DFT results

crystal, symmetry, theory, result
OsBeSi, Pnma, DFT-r2SCAN, net magnetization 0.00 μB per atom
Mn2GeO4, P-42m, DFT-r2SCAN, net magnetization 0.00 μB per atom
BaV2Sb2, Pmm2, DFT-r2SCAN, crystal density 5.89 g/cm^3; E_hull (compound itself excluded from the hull) 71 meV/atom; cohesive energy (E_coh) 3.89 eV/atom; density of states at the Fermi level 0.52 per eV per atom
Ba2CuTe3, #115, DFT-r2SCAN, atomic volume 37.0 Å^3/atom
Cs3Fe2GaO6, #4, DFT-r2SCAN, atomic volume 18.2 Å^3/atom
Fe5Sn, #164, DFT-r2SCAN, bulk modulus B_0 147 GPa
Ti3S4F, #1, r2SCAN+rVV10, crystal density 3.51 g/cm^3; E_hull (compound itself excluded from the hull) 36 meV/atom; cohesive energy (E_coh) 5.46 eV/atom; density of states at the Fermi level 0.47 per eV per atom
Gd2Mg2O5, #2, DFT-r2SCAN, maximum local magnetic moment 6.84 Bohr magnetons; saturation magnetisation μ_0M_s 0.00 T; FM stabilisation energy against the most favourable competing order -5 meV per magnetic atom
CsRuClO6, P-1, DFT-r2SCAN, atomic volume 21.7 Å^3/atom
V3CrFe2, #164, DFT-r2SCAN, computed E_g 0.00 eV
LiZn2CoMn2O8, #19, r2SCAN+U, crystal density 5.23 g/cm^3; E_hull (compound itself excluded from the hull) 16 meV/atom
MnFe2Pd, #51, DFT-r2SCAN, ΔH_f -0.17 eV/atom